r2SCAN+rVV10 run on indium bismuthide (F-43m, #216), (211) surface finished: E_surf = 0.5 J/m^2
r²SCAN run on Ga3In2Hg4RbSe6S6 (P1, #1), (010) surface finished: E_surf = 0.3 J/m^2
r²SCAN run on BaZr5P6 (P-3m1), (0001) surface, another cut finished: E_surf = 1.4 J/m^2
r2SCAN+rVV10 run on Be5Sb2Te4 (Pnma, #62), (010) surface finished: E_surf = 0.6 J/m^2